Formula & Space group & Case & Functional & Result \\
\hline
Sc$_{5}$MgRu$_{4}$ & P4/mmm & - & DFT (r2SCAN) & unscreened intraband plasma energy 5.21 eV; lowest plasmon frequency 11.38 eV; total solar absorptance of an opaque surface 42 %; luminous transmittance T$_{lum}$ for a 10 nm thin film 30 %; hyperbolic bandwidth 0.00 eV; mean imaginary part of the interband dielectric function from 800 to 2500 nm 20 \\
C$_{12}$H$_{10}$Eu$_{2}$O$_{16}$ & P-1 & - & r2SCAN+rVV10 & electron effective mass m* 42.00 mₑ \\
MnSiO3 & Pbcn & - & r2SCAN+U & Pugh's ratio B/G 1.99; longitudinal speed of sound 6.47 km s⁻¹; v$_{t}$ 3.55 km s⁻¹; mean sound velocity v$_{m}$ 3.96 km s⁻¹; θ$_{Debye}$ 520 K; minimum lattice contribution to the thermal conductivity 1.5 W/(m·K) \\
Mn2Fe7 & P-3m1 & - & DFT (r2SCAN) & R(450 nm) 45 %; R(550 nm) 47 %; R(633 nm) 48 %; R(650 nm) 48 % \\
Cs$_{2}$FeMoS$_{4}$ & Fddd & - & r2SCAN+rVV10 shifted to the HSE06 gap & n(0) 2.35; ε$_{∞}$ 5.53; refractive index at a wavelength of 589 nm 2.15; static electronic birefringence 0.484; birefringence at 589 nm 0.077; lowest photon energy with direct absorption coefficient α$_{dir}$ ≥ 1 μm⁻¹ 1.11 eV \\
MgZrIn2 & P4/mmm & - & DFT (r2SCAN) & Mg–In nearest-neighbor distance 3.10 Å; Zr–In nearest-neighbor distance 3.10 Å \\
Rh$_{4}$BiSb$_{12}$ & Im-3 & - & DFT (r2SCAN) & abs. cross section per particle volume (small sphere in water, 400–700 nm) 8.0 μm²/μm³; abs. cross section per particle volume (small sphere in water, 700–1350 nm) 3.5 μm²/μm³ \\
Nb$_{5}$GaSb$_{2}$ & I4/mcm & 121Sb Mössbauer spectrum & DFT (r2SCAN) & antimony isomer shift referenced to InSb 2.69 mm/s; quadrupole coupling eQV_zz at the Sb site -6.17 mm/s; Sb-site V$_{zz}$ 14.1 ×10²¹ V/m²; η of the EFG at Sb 0.35 \\